Computed values

HSE06 gives S on N's site next to a vacancy of Al in wurtzite AlN (P63mc) (charge -1, spin 1/2, about C1 symmetry, nucleus: N with 4 Al at 1.88 to 1.90 Å, 2.89 Å from the atom with the most spin, the lower in isotropic coupling's size of 2 such) a principal ¹⁴N hyperfine value (smallest in size) of 1.86 MHz, a principal ¹⁴N hyperfine value (middle in size) of 1.87 MHz, a principal ¹⁴N hyperfine value (largest in size) of 7.37 MHz and a core-polarization part of the isotropic ¹⁴N hyperfine coupling of -1.64 MHz.